orthorhombic TiFe6Al6 (Immm, orthorhombic) / r2SCAN meta-GGA / ΔEf -0.3 eV atom⁻¹
trigonal Ca4U2O9 (P-3c1, trigonal) / r2SCAN meta-GGA / ΔEf -3.4 eV atom⁻¹
orthorhombic EuMgSi (Pnma, orthorhombic) / r2SCAN meta-GGA / bulk elastic modulus 50 GPa
monoclinic Y4MgS7 (Cm, monoclinic) / r2SCAN meta-GGA / volume 25 A^3/atom